Computed values

hybrid DFT (HSE06) gives Ag17InTe12 (C2) a density of states within about 0.4 eV of the Fermi level of 0.345 states/eV per atom. DFT (r2SCAN) predicts that Ba2SO5 (C2) (remark: doubtful: two programs disagree under PBEsol) has a mean electron mass of 1.34 electron masses. r²SCAN+D3(BJ)+SOC predicts that a neutral titanium vacancy (V_Ti) in Rh2Ti2Y (I4/mmm) (25-site supercell) has a density of states within about 0.4 eV of the Fermi level of 0.885 states/eV per atom. DFT (PBEsol) gives Pt2Ta (Cmcm) an energy of formation of -0.76 eV per atom. PBEsol+DMFT gives a (001) slab of MnSb2 (Pa-3) (film thickness 9.7 Å) a largest lasting moment of a d shell in the paramagnet of 2.835 μB and a largest instantaneous moment of a d shell of 3.131 μB. hybrid DFT (HSE06) gives C substituting for N (next to 1 Hf, 4 Nb and 1 Ti) in HfTi2NbN4 (P4mm) (1 in 16) a density of states within about 0.4 eV of the Fermi level of 0.315 states/eV per atom. DFT (r2SCAN) gives a neutral manganese vacancy (V_Mn) (site 1 of 2) in Mn2Nb (P63/mmc) (36-site supercell) a mean outward shift of the defect site's first shell of neighbours of -0.084 Å and a largest shift of a host atom of 0.085 Å. DFT (PBEsol) predicts that a (10-10) slab of CrGe (P6/mmm) (film thickness 10.0 Å) has a surface energy of 2.04 J/m². hybrid DFT (HSE06) predicts that an aluminum atom occupying a molybdenum lattice site (Al_Mo) in Ga2Mo2C (P63/mmc) (1 in every 16 substituted) (remark: doubtful) has a substitution energy of 1.00 eV. MS-B86bl predicts that an arsenic atom occupying a nitrogen lattice site (As_N) in ZrHf3CN3 (Pm-3m) (1 in every 12 substituted) has a substitution energy of 4.63 eV. r²SCAN+D3(BJ) predicts that a neutral Zr vacancy in Zr2TaGe2 (P4/mbm) (40-atom cell) has a density of states within about 0.4 eV of the Fermi level of 0.490 states/eV per atom. optB88-vdW predicts that Cd substituting for Bi (site 3 of 4) in Bi4Ta2O11 (P-1) (1 in 8) has a calculated widest gap near the Fermi level of 2.195 eV and a calculated gap between filled and empty levels of 0.055 eV. hybrid DFT (HSE06) predicts that a (11-20) slab of CuAg2Co (R3m) (film thickness 5.4 Å) (remark: doubtful) has a density of states within about 0.2 eV of the Fermi level of 0.341 states/eV per atom and a spin polarisation near the Fermi level of -15.59 %. DFT (r2SCAN) gives a (100) slab of B19 AuTi martensite (film thickness 4.6 Å) a work function of 4.27 eV. DFT (PBEsol) predicts that a neutral Rh vacancy in ScRh3B4 (P63/m) (32-atom cell) has a density of states within about 0.4 eV of the Fermi level of 0.243 states/eV per atom. DFT (r2SCAN) gives a tungsten atom occupying a niobium lattice site (W_Nb) in Mn2NbZr (Fm-3m) (1 in every 8 substituted) a lattice constant a of 6.213 Å, a mean distance from the doped site to its 8 nearest neighbours of 2.654 Å and a change in volume per atom of -0.774 %.